{"compound": "WCl5 adsorbed on TiN(111), with a full layer of O in the places of the next N", "system": "coverage 1.08 per nm², intact", "method": "r2SCAN+rVV10", "remark": "an idealized termination; at best metastable, as a reacted form is lower in r2SCAN+rVV10", "net QTAIM charge of the adsorbate [e]": 0.03, "Φ(with adsorbate) − Φ(without adsorbate) [eV]": 0.03, "absolute value of the Hirshfeld magnetic moment on the adsorbate [Bohr magnetons]": 0.97}
{"compound": "gaseous BMe2(CH2tBu)", "system": "name: dimethyl(neopentyl)borane", "method": "ωB97M-V without VV10//ωB97X-D3(BJ)", "remark": "not checked against measurements", "isotropic static electronic polarizability [Å3]": 15.3}
{"compound": "Cl on the Si site at the (103)[010] symmetric tilt grain boundary in C11b WSi₂", "system": "one solute atom per 1.00 nm²", "method": "DFT (PBEsol)", "remark": "not checked against measurements", "solute binding energy at the most stable site relative to a substitutional site in bulk WSi₂, negative if bound [eV]": -1.40}
{"compound": "N₂H₄* + O* → NH₂NH* + OH* on Mo(321)", "method": "optB88-vdW//rev-vdW-DF2", "remark": "the same calculation in rev-vdW-DF2 missed its lab check; the barrier may be too low, as DFT didn't follow the whole path", "energy barrier measured from the isolated adsorbed reactants [eV]": 0.42}
{"compound": "amorphous InGaZnO₄ with a low mass density of 5.53 g cm⁻³", "system": "O atom (neighbours Zn at 1.98 Å (which has 3 O), Zn at 2.04 Å (4 O), In at 2.13 Å (6 O), In at 2.14 Å (5 O); 2.67 Å from the defect) at an O vacancy holding one H (charge +1; as H on metal; the missing O was bonded to 2 In, 1 Ga and 1 Zn; nearest metals Ga at 1.7 Å, Zn at 2.0 Å, In at 2.6 Å, In at 2.9 Å and Ga at 3.2 Å)", "method": "LAK on r2SCAN geometries", "remark": "such values missed their lab check; a learned potential made the glass", "¹⁷O quadrupolar coupling constant C_Q [MHz]": -1.78, "EFG asymmetry parameter η": 0.43}
{"compound": "m-HfO₂(1̄11) surface without adsorbates", "system": "band of the skeletal bend at Hf bonded to three Cl and two O (mixed with the antisymmetric Hf-O stretch of O bonded to three Hf; skeletal bend at Hf bonded to Cl and six O; the higher in wavenumber of 2 such; one mode per cell) at the reacting site after the step HfCl4 → HfCl3* + Cl*, 1.3 nm² cell", "method": "DFT (PBEsol)", "remark": "not checked against measurements; the product may have lower forms; less sure, as it couples to atoms that were held", "out-of-plane IR intensity per cell [km/mol]": 32}
{"compound": "single Cu adatom on the Ta_0.75In_0.25 top layer of Ta(110)", "method": "r2SCAN+rVV10", "remark": "the added element's arrangement is assumed", "distance to the closest Ta atom at the energetically most favorable site [Å]": 2.58, "height h at the preferred adsorption site, above the top atom of the clean surface [Å]": 1.36, "Bader charge at the most stable site [e]": -0.44, "abs(ms) of the adatom from Hirshfeld partitioning, lowest-energy adsorption site [Bohr magnetons]": 0.00}
{"compound": "methyl-terminated OSG (SiCOH) with Me/Si ≈ 0.67 (Si₂₇C₁₈O₄₅H₅₄ cell)", "system": "one Xe atom, at one cell's bottleneck, centred 2.39 Å from the nearest atom of the undisturbed glass, closest contact Xe to H 2.91 Å", "method": "rev-vdW-DF2 on r2SCAN+rVV10 geometries", "remark": "not checked against measurements; the glass is a bond-switching model", "permeation activation energy EP (maximum along the most favorable pathway through the glass, measured from the free gas) [eV]": 0.51, "diffusion energy barrier ΔE_diff (top of the easiest pathway through the glass, with the lowest-energy site as zero) [eV]": 0.69}
{"compound": "amorphous indium gallium zinc oxide with an atomic ratio of In:Ga:Zn = 1:2:1", "system": "O atom (neighbours Ga at 1.85 Å (which has 5 O), Zn at 1.91 Å (4 O), In at 2.13 Å (7 O)), defect-free, quenched sample 2, 1 eV broadening, energy scale calibrated to ZnO's measured peak", "method": "r2SCAN with half a core hole", "remark": "such values missed their lab check; a learned potential made the glass", "oxygen K-edge photoabsorption onset (defined by σ reaching 0.25 Mb) [eV]": 531.99, "spectral centroid Ec of the oxygen K-edge absorption in the range 528 to 548 eV [eV]": 539.31, "energy of the 1st of 4 peaks in the oxygen K-edge X-ray absorption spectrum [eV]": 533.8, "energy of the 2nd of 4 maxima in the oxygen K-edge X-ray absorption spectrum [eV]": 538.4, "energy of the 3rd of 4 absorption maxima at the oxygen K edge [eV]": 542.2, "X-ray absorption peak energy Ep (O K edge, 4th of 4 peaks) [eV]": 546.8}
{"compound": "cyclo[CCHCHCHCHCH] adsorbed on Ir(211)", "method": "rev-vdW-DF2", "shortest C–Ir bond length between adsorbate and surface [Å]": 2.01, "maximum C-C bond length within the adsorbate [Å]": 1.47}
{"compound": "Rh(111) surface, no adsorbates or surface termination groups", "system": "reaction F* + H* → HF (ligand's removal by adsorbed hydrogen; following HF → F* + H*), 0.99 nm² cell", "method": "r2SCAN+rVV10", "remark": "not checked against measurements; r2SCAN+rVV10's magnetism here may be an artefact", "reaction energy with products at infinite separation [eV]": 0.68, "ΔEr to the adsorbed product state, prior to desorption [eV]": 0.40, "desorption energy of the gaseous product [eV]": 0.28}
{"compound": "reaction Ti(N(CH3)2)4* → Ti(N(CH3)2)3* + N(CH3)2* on Si-terminated C54-TiSi2(111)", "method": "harmonic transition-state theory on r2SCAN+rVV10//rev-vdW-DF2", "remark": "the same calculation in rev-vdW-DF2 missed its lab check on barriers", "log10 of the forward rate constant in s⁻¹ at 200 °C": 9.4, "log10 of the forward rate constant in s⁻¹ at 300 °C": 10.0, "log10 of the forward rate constant in s⁻¹ at 400 °C": 10.5, "log10(k_rev/s⁻¹) at 300 °C, per site at unit coverages": 6.2, "log10 of the fraction of gas-phase collisions with the surface that lead to reaction at 300 °C": 0.0}